{"formula": "TiN(100) (clean surface)", "case": "reaction [C9H15N2]* + Ru(tmm)(CO)3 → [C9H15N2]Ru(tmm)(CO)2* + CO (Ru(tmm)(CO)3 = tricarbonyl(trimethylenemethane)ruthenium) at a full inhibitor layer of 1,3-diisopropylimidazol-2-ylidene (bound by IiPr → C9H15N2* + ½ H2; 1.7 per nm²), 1.78 nm² cell", "xc": "r2SCAN+rVV10", "remark": "not checked against measurements; from a constrained structure, not a true saddle; its electronic state is in doubt", "transition-state energy relative to the separated reactants [eV]": 3.89, "transition-state energy relative to the adsorbed state [eV]": 4.75}